Simulation summary

Lu7BiMo4O24 (space group P1) by r²SCAN+U => density ρ 8.42 g/cm^3, signed distance to the hull of all other phases (positive above) 16 meV atom⁻¹
Sr4Bi3 (space group I-43d, No. 220) by r²SCAN+rVV10 => density ρ 6.29 g/cm^3, signed distance to the hull of all other phases (positive above) 22 meV atom⁻¹, atomisation energy per atom 3.30 eV/atom, density of states at the Fermi level 0.81 per eV per atom
La2AcTa3O12 (space group Cmc21, No. 36) by r²SCAN => density ρ 8.24 g/cm^3, signed distance to the hull of all other phases (positive above) 4 meV atom⁻¹, atomisation energy per atom 7.37 eV/atom
Na2BiSbS4 (space group P21/m, No. 11) by r²SCAN => density ρ 4.42 g/cm^3, signed distance to the hull of all other phases (positive above) 27 meV atom⁻¹, atomisation energy per atom 3.17 eV/atom
LiInTe2 (space group P-4m2) by r²SCAN+rVV10 => density ρ 4.82 g/cm^3, signed distance to the hull of all other phases (positive above) 7 meV atom⁻¹, atomisation energy per atom 3.06 eV/atom; vs measured: LiInTe2 (tetragonal, I-42d): density 4.87 g/cm³
Cs5Tl3Ni8Cr12O48 (space group P1, No. 1) by r²SCAN+U => density ρ 4.68 g/cm^3, signed distance to the hull of all other phases (positive above) -3 meV atom⁻¹
Li3Ta3W2Fe5Ge5 (space group C2, No. 5) by r²SCAN+rVV10 => density ρ 11.07 g/cm^3, signed distance to the hull of all other phases (positive above) 131 meV atom⁻¹, atomisation energy per atom 5.21 eV/atom
ZrV2O7 (space group R-3) by r²SCAN => density ρ 2.61 g/cm^3, signed distance to the hull of all other phases (positive above) -35 meV atom⁻¹, atomisation energy per atom 6.38 eV/atom; vs measured: ZrV2O7 (cubic, Pa-3): density 3.0223 g/cm³ (ceramic, 300 K, XRD Rietveld refinement)
NaIr2B2 (space group I4/mmm, No. 139) by r²SCAN => density ρ 9.12 g/cm^3, atomisation energy per atom 5.85 eV/atom, density of states at the Fermi level 0.254 per eV per atom
CaGe2S2 (space group P-3m1, No. 164) by r²SCAN+rVV10 => density ρ 3.45 g/cm^3, signed distance to the hull of all other phases (positive above) 33 meV atom⁻¹, atomisation energy per atom 4.39 eV/atom, density of states at the Fermi level 0.01 per eV per atom
Mg5B6O2 (space group R-3m, No. 166) by r²SCAN => density ρ 2.93 g/cm^3, signed distance to the hull of all other phases (positive above) 32 meV atom⁻¹, atomisation energy per atom 4.96 eV/atom, density of states at the Fermi level 0.14 per eV per atom
RhZnIn2 (space group P42/mnm, No. 136) by r²SCAN => density ρ 7.99 g/cm^3, signed distance to the hull of all other phases (positive above) 8 meV atom⁻¹, atomisation energy per atom 3.31 eV/atom, density of states at the Fermi level 0.20 per eV per atom
Be5Al6O14 (space group P21) by r²SCAN => density ρ 3.53 g/cm^3, atomisation energy per atom 6.31 eV/atom
orthorhombic Sr2Ge (space group Pnma, No. 62) by r²SCAN => density ρ 4.07 g/cm^3, signed distance to the hull of all other phases (positive above) -59 meV atom⁻¹, atomisation energy per atom 3.14 eV/atom
NaLiCaMgP2 (space group P3m1, No. 156) by r²SCAN => density ρ 2.25 g/cm^3, signed distance to the hull of all other phases (positive above) 66 meV atom⁻¹, atomisation energy per atom 3.12 eV/atom
Be3As2 (space group Ia-3, No. 206) by r²SCAN => density ρ 3.95 g/cm^3, signed distance to the hull of all other phases (positive above) 41 meV atom⁻¹, atomisation energy per atom 3.57 eV/atom
CaNi2O4 (space group Pnma, No. 62) by r²SCAN+U => density ρ 5.33 g/cm^3, signed distance to the hull of all other phases (positive above) 10 meV atom⁻¹, density of states at the Fermi level 0.28 per eV per atom
CuPt-ordered Ga0.5Al0.5As by r²SCAN => density ρ 4.48 g/cm^3, signed distance to the hull of all other phases (positive above) 3 meV atom⁻¹, atomisation energy per atom 3.58 eV/atom
ordered Ba0.375Sr0.125Ca0.5 (space group Im-3m, No. 229) by r²SCAN => density ρ 2.57 g/cm^3, signed distance to the hull of all other phases (positive above) 28 meV atom⁻¹, atomisation energy per atom 2.01 eV/atom, density of states at the Fermi level 0.56 per eV per atom
Ti2Nb3Co4CuGe5 (space group Pnma) by r²SCAN => density ρ 8.20 g/cm^3, signed distance to the hull of all other phases (positive above) 62 meV atom⁻¹, atomisation energy per atom 5.18 eV/atom, density of states at the Fermi level 0.39 per eV per atom
Be4GeTe5 (space group P3m1, No. 156) by r²SCAN+rVV10 => density ρ 5.27 g/cm^3, signed distance to the hull of all other phases (positive above) 42 meV atom⁻¹, atomisation energy per atom 3.55 eV/atom
MAB phase Mo2AlB2 (space group Cmmm) by r²SCAN+rVV10 => density ρ 7.26 g/cm^3, signed distance to the hull of all other phases (positive above) 24 meV atom⁻¹, atomisation energy per atom 6.15 eV/atom, density of states at the Fermi level 0.37 per eV per atom
ordered Hf0.75Zr0.25N (space group Pm-3m, No. 221) by r²SCAN => density ρ 12.16 g/cm^3, signed distance to the hull of all other phases (positive above) 56 meV atom⁻¹, density of states at the Fermi level 0.31 per eV per atom
MgBe3Te4 (space group Pmc21, No. 26) by r²SCAN+rVV10 => density ρ 4.67 g/cm^3, signed distance to the hull of all other phases (positive above) 44 meV atom⁻¹, atomisation energy per atom 3.48 eV/atom